- In3GaAlSb5 (space group Imm2), (100) surface, 4.5 Å film: HISS computed energy gap 1.68 eV
- Ge4Sn4Se3STe4 (space group Pm): PBE0 (remark: doubtful) computed energy gap 1.01 eV
- AuCu3-type YPd3(111) slab, 7.0 Å thick layer: r²SCAN+SOC computed energy gap 0.00 eV [expt.: bulk YPd3 (Pm-3m): band gap = 0 eV (a metal, no gap)]
- Ba3Ti2O6(101) slab (space group I4/mmm), 3.9 Å thick layer: r2SCAN computed energy gap 0.00 eV
- SrRh2Bi2(100) slab (space group P21/m), 9.6 Å thick layer: HSE06 computed energy gap 0.00 eV
- CaScTaIr2, (100) film, ca. 9 Å thick: LDA computed energy gap 0.00 eV
- Rb2NiH4, (100) film, around 9 Å in thickness, indices relative to the ordered structure's axes, outermost H exchanged for F: HLE16 computed energy gap 1.66 eV
- Pd3Se (space group Cmcm): HSE06 computed energy gap 0.00 eV